HSE06 hybrid DFT predicts that a (11-20)-oriented CuNiBa2 surface (#160) (6.4-Å-thick slab) (remark: doubtful: it includes the strain energy of another functional's geometry) has a surface energy of 0.47 J/m2.
r2SCAN+D3(BJ) gives Ti_Ga in gallium(II) sulfide (#166) (1 in every 14 substituted) a lattice constant a of 3.609 Å, a lattice constant c of 23.08 Å, a mean distance from the doped site to its 4 nearest neighbours of 2.414 Å and a change in volume per atom of 0.524 %.
r2SCAN meta-GGA gives Ga_Ge (site 1 of 2) in ordered Ge0.375Si0.625 (#121) (1 in every 12 substituted) a substitution energy of 0.52 eV.
HISS gives Ga substituting for Au in Pt6AuSn (P4/mmm) (1 in 4) a density of states within about 0.4 eV of the Fermi level of 0.615 states/eV per atom.
r2SCAN meta-GGA gives a (110)-oriented InAgAuCa surface (#216) (7.3-Å-thick slab) a surface energy of 0.69 J/m2.
SevenNet-l3i5 (machine-learned potential) predicts that In_Zr (6-fold site) in Zr3Ge2SiN8 (#44) (1 in every 6 substituted) has a substitution energy of 4.63 eV.
MS-B86bl predicts that neutral H_i in RuBaSbO6 (#149) (pure-element reservoirs, 27-atom supercell) (remark: doubtful: it includes the strain energy of another functional's geometry) has a formation energy of -0.37 eV.
HSE06 hybrid DFT predicts that a (101)-oriented SnHg2Rb2I4 surface (#139) (6.3-Å-thick slab) has a theoretical smallest direct gap of 1.749 eV.
DFT (PBEsol) predicts that neutral H_i in Sn2AuSb (#166) (28-atom simulation cell) has a density of states within about 0.4 eV of the Fermi level of 0.428 states/eV per atom.
DFT (PBEsol) predicts that Mn_Ga in gallium antimonide (1 in every 16 substituted) has a theoretical gap between filled and empty levels of 0.000 eV.
r2SCAN+SOC gives neutral v_W in WHfSi (#62) (pure-element reservoirs, 24-atom supercell) (remark: doubtful: it includes the strain energy of another functional's geometry) a formation energy of 2.28 eV.
HSE03 predicts that Ga_Rh in RhSrPF (#129) (1 in every 8 substituted) has a density of states within about 0.4 eV of the Fermi level of 0.276 states/eV per atom.
DFT (PBEsol) predicts that a (100) film of Al4CoRu3 (≈8-Å-thick layer, film plane {110} in the underlying cubic frame) has a density of states within about 0.2 eV of the Fermi level of 0.942 states/eV per atom.
DFT (PBEsol) gives a (11-20)-oriented Zr3O surface (#182) (5.6-Å-thick slab) a surface energy of 2.27 J/m2.
DFT (PBEsol) gives Br_Se in AlHf4C2Se (#187) (1 in every 4 substituted) a density of states within about 0.4 eV of the Fermi level of 0.254 states/eV per atom.
r2SCAN meta-GGA gives In_V in vanadium monosulfide (#187) (1 in every 18 substituted) a lattice constant a of 3.175 Å, a lattice constant c of 3.107 Å, a mean distance from the doped site to its 6 nearest neighbours of 2.542 Å and a change in volume per atom of 3.349 %.